The reaction Si2H6(g) → SiH3* + SiH3* (dissociative adsorption; the two halves go to facing atoms of two dimer rows) at whichever two nearby dimer atoms give the lowest path (bare Si and bare Si) on biaxially strained (−3.0%) clean Si(001)-(2×1) (2.22 nm² simulation cell) was studied in r2SCAN+rVV10, where its Si-Si distance at the transition state (a bond that the reaction forms, shorter of two) equals 2.81 Å, its Si-Si distance at the transition state (a bond that the reaction forms, longer of two) equals 3.19 Å, its transition-state interatomic distance of the Si–Si bond broken in the reaction equals 2.45 angstrom and its lower bound on ν_imag at the transition state equals 91 cm^-1.
Within r2SCAN+rVV10, the reaction SiH2Cl2(g) → SiH2Cl* + Cl* (dissociative adsorption) at the two atoms of one dimer (bare Si and bare Si) on Si(001)-(2×1) with spectator H adatoms and a single Sb atom in the closest equivalent top-layer site without a direct bond to the reaction site (Sb without H, 2.36 nm² supercell) is found to have a TS distance between the two Si atoms that become bonded of 3.00 angstrom, a d(Cl–Si) at the TS (bond formed) of 2.38 angstrom, a TS bond length of the Si–Cl bond that is cleaved of 2.17 angstrom and a lower bound on ν_imag at the transition state of 57 cm^-1.
The reaction Si2H6 → SiH3* + SiH3* (dissociative adsorption) on clean TiN(100) (1.16 nm² simulation cell) was studied in r2SCAN+rVV10, where its transition-state interatomic distance of the Si–Si bond broken in the reaction equals 2.67 angstrom and its lower bound on ν_imag at the transition state equals 196 cm^-1.
The reaction SiH3CH3(g) → SiH2CH3* + H* (dissociative adsorption) at the two atoms of one dimer (bare Si and bare Si) on bare Si(001)-2×1 surface with one Ga atom buried just below the reaction site (2.36 nm² simulation cell) was studied in r2SCAN+rVV10, where its TS distance between the two Si atoms that become bonded equals 2.79 angstrom, its d(H–Si) at the TS (bond formed) equals 1.57 angstrom, its TS bond length of the Si–H bond that is cleaved equals 1.78 angstrom and its lower bound on ν_imag at the transition state equals 170 cm^-1.
The reaction Si2H6(g) → SiH3* + SiH3* (dissociative adsorption) at the two atoms of one dimer (bare Si and bare Si) on otherwise H-terminated Si0.75Ge0.25(001)-(2×1) (2.41 nm² simulation cell) was studied in r2SCAN+rVV10 (remark: one random arrangement of the alloy), where its Si-Si distance at the transition state (a bond that the reaction forms, shorter of two) equals 2.83 Å, its Si-Si distance at the transition state (a bond that the reaction forms, longer of two) equals 3.30 Å, its transition-state interatomic distance of the Si–Si bond broken in the reaction equals 2.45 angstrom and its lower bound on ν_imag at the transition state equals 125 cm^-1.
The reaction SiH2Cl2(g) → SiHCl2* + H* (dissociative adsorption) at the two atoms of one dimer (bare Si and bare Si) on clean 2×1 surface of pseudomorphic Si0.5Ge0.5(001) with the Si in-plane lattice parameter (in-plane strain −2.0%) (2.36 nm² simulation cell) was studied in r2SCAN+rVV10 (remark: one random arrangement of the alloy), where its TS distance between the two Si atoms that become bonded equals 2.82 angstrom, its d(H–Si) at the TS (bond formed) equals 1.66 angstrom, its TS bond length of the Si–H bond that is cleaved equals 1.62 angstrom and its lower bound on ν_imag at the transition state equals 81 cm^-1.